| Compound | Symmetry | Case | Method | Remark | Result |
|---|---|---|---|---|---|
| one additional C atom incorporated in an amorphous W$_{2}$N matrix | - | in one cell, at the highest saddle of the easiest endless path, with nearby atoms W 1.97, W 2.05, W 2.13, W 2.13, W 2.13 Å away, without zero-point energy | RPBE on rescaled r2SCAN geometries | not checked against measurements; the glass itself settled at a site, which makes this unsure; a most stable site has a host atom moved to another place, and a lower one may have been missed; for H in metallic glasses such barriers are mostly above the measured ones; a learned potential made the glass | diffusion energy barrier 2.90 eV |
| germanium | Fd$\bar{3}$m, no. 227 | B on an interstitial site at the Shockley partial with a 30° angle between Burgers vector and dislocation line, Burgers vector 1/6⟨112⟩, line along ⟨110⟩, glide plane (111), core structure: glide set, with its core atoms paired along the line, one defect per 16.1 Å of line | r2SCAN | this method missed its lab check in Si | segregation energy to the dislocation with E$_{F}$ at VBM + 0.09 eV, sign chosen so that positive means attraction 1.42 eV; segregation energy to the dislocation with E$_{F}$ at VBM + 0.23 eV, sign chosen so that positive means attraction 1.70 eV |
| initially clean Nb(110) after adsorption of 4.3 Br atoms per nm² | - | removal of one surface atom as Nb(g), cell area 0.92 nm² | RPBE//r2SCAN+rVV10 | not checked against measurements; an upper bound | lowest removal energy found among the sites, with any ligands supplied by the surface 7.45 eV |
| amorphous oxide of In and Ga in the atomic ratio 2:1 | - | O atom (bonded to 3 In and 1 Ga; 3.97 Å from the defect) at an O vacancy (charge +2; the missing O was bonded to 4 In; nearest metals In at 2.2 Å, In at 2.4 Å, In at 2.6 Å, In at 2.7 Å and In at 3.5 Å) | HSE06 on r2SCAN geometries | such values missed their lab check; a learned potential made the glass | ¹⁷O NMR quadrupolar coupling parameter C_Q -1.17 MHz |